orthorhombic Al1 B1 P3 Sb1 [Imm2] / rSCAN / electronic density of states near the Fermi level (within about 0.2 eV): 0.181 states/eV per atom
MgPt6Ga [P4/mmm] / TASK / electronic density of states near the Fermi level (within about 0.2 eV): 0.644 states/eV per atom